[r²SCAN+rVV10 on rescaled r²SCAN geometries] cobalt monosilicide (P213, #198), V_Co–He complex (remark: not checked against measurements): log10 of the vacancies per host atom needed to trap half of the He (100 °C) = -51.8, log10 of the vacancies per host atom needed to trap half of the He (400 °C) = -28.5, log10 of the vacancies per host atom needed to trap half of the He (800 °C) = -17.7
[RPBE on rescaled r²SCAN geometries] Ni2Al3 (P-3m1, #164), V_Al–He complex, most stable of the nonequivalent Al vacancy sites (remark: not checked against measurements; a lower form may have been missed; includes the vacancy's move to another kind of site): log10 of the vacancies per host atom needed to trap half of the He (100 °C) = -2.5, log10 of the vacancies per host atom needed to trap half of the He (400 °C) = -2.1, log10 of the vacancies per host atom needed to trap half of the He (800 °C) = -1.9
[PBEsol on rescaled r²SCAN geometries] titanium aluminide (P4/mmm, #123), V_Ti–He complex (remark: not checked against measurements; run without spin, though r2SCAN would give the crystal moments): log10 of the vacancies per host atom needed to trap half of the He (100 °C) = -31.2, log10 of the vacancies per host atom needed to trap half of the He (400 °C) = -17.4, log10 of the vacancies per host atom needed to trap half of the He (800 °C) = -10.9
[PBEsol on rescaled r²SCAN geometries] TiSi (Pnma), He trapped at a vacancy of Ti (remark: not checked against measurements): log10 of the vacancies per host atom needed to trap half of the He (100 °C) = -36.1, log10 of the vacancies per host atom needed to trap half of the He (400 °C) = -20.0, log10 of the vacancies per host atom needed to trap half of the He (800 °C) = -12.5
[PBEsol on rescaled r²SCAN geometries] WC (P-6m2), He trapped at a vacancy of C (remark: not checked against measurements): log10 of the vacancies per host atom needed to trap half of the He (100 °C) = -23.6, log10 of the vacancies per host atom needed to trap half of the He (400 °C) = -13.7, log10 of the vacancies per host atom needed to trap half of the He (800 °C) = -9.1
[DFT (r2SCAN)] tungsten mononitride (Pm-3m, #221), V_W–He complex (remark: not checked against measurements): log10 of the vacancies per host atom needed to trap half of the He (100 °C) = -4.7, log10 of the vacancies per host atom needed to trap half of the He (400 °C) = -3.1, log10 of the vacancies per host atom needed to trap half of the He (800 °C) = -2.3